DFT results

amorphous InGaZnO4, O atom (bonded to 2 Ga and 2 Zn; 3.59 Å from the defect) at interstitial H (charge -1; as a hydroxyl; nearest metals Zn at 2.3 Å, Ga at 2.5 Å, Zn at 2.8 Å, Ga at 2.9 Å and Ga at 3.2 Å) by DFT-r2SCAN (remark: such values missed their lab check; a learned potential made the glass; it may ionize in a larger cell; metals trap two of the electrons, and in HSE06 such forms are almost never as stable as charge +1; includes a lasting rearrangement of the glass) => C_Q(¹⁷O) -2.78 MHz, asymmetry η_Q of the quadrupole coupling tensor 0.17
amorphous In-Ga-Zn oxide (In:Ga:Zn = 1:4:1), O atom (bonded to 3 Ga; 2.88 Å from the defect) at an O vacancy holding two H (charge +2; as one H on metal and a hydroxyl; the missing O was bonded to 1 In and 2 Ga; nearest metals Ga at 1.6 Å, Ga at 2.0 Å, In at 2.6 Å, Ga at 3.2 Å and Ga at 3.3 Å) by DFT-r2SCAN (remark: such values missed their lab check; a learned potential made the glass) => C_Q(¹⁷O) 4.68 MHz, asymmetry η_Q of the quadrupole coupling tensor 0.37